{"compound": "HfAgCu", "space_group": "I4mm", "method": "HSE", "elastic stiffness c44 [GPa]": 59.69, "Poisson's ratio (Voigt–Reuss–Hill average)": 0.374}
{"compound": "Mg3Zn2Se5", "space_group": "I-4m2", "system": "+2% uniaxial strain along [110]", "method": "r²SCAN", "remark": "without LO-TO splitting", "top zone-centre optical mode [cm-1]": 341}
{"compound": "tetragonal lead(II) titanate", "system": "(110) biaxial strain, ε∥ = +2%, ε⊥ = 0", "method": "LDA", "remark": "doubtful: it relaxed to a cell whose proportions differ from the given one's by over 8%", "calculated minimum direct band gap [eV]": 2.047}
{"compound": "InSn", "space_group": "Pm-3m", "method": "HSE03", "remark": "doubtful: the k-mesh, or the interpolation on it, may be too coarse", "density of states within about 0.2 eV of the Fermi energy [states/eV per atom]": 0.447}